Calculated properties

We ran SOGGA on Cu6NiPt (space group C2/m) and found that its DOS within ~0.2 eV of E_F is 0.424 states/eV per atom.
When the (001) surface of YZr4N4 (space group I4/m) (9.1 Å film) is calculated with r2SCAN, the DOS within ~0.2 eV of E_F is 0.480 states/eV per atom.
When the (11-20) surface of RuRh2 (space group P-3m1) (4.0 Å film) is calculated with MS-PBEl, the DOS within ~0.2 eV of E_F is 1.475 states/eV per atom.
When a (100)-oriented film of PdTi (approx. thickness 11 Å, Au instead of the outermost Pd) is calculated with LDA, the DOS within ~0.2 eV of E_F is 1.415 states/eV per atom.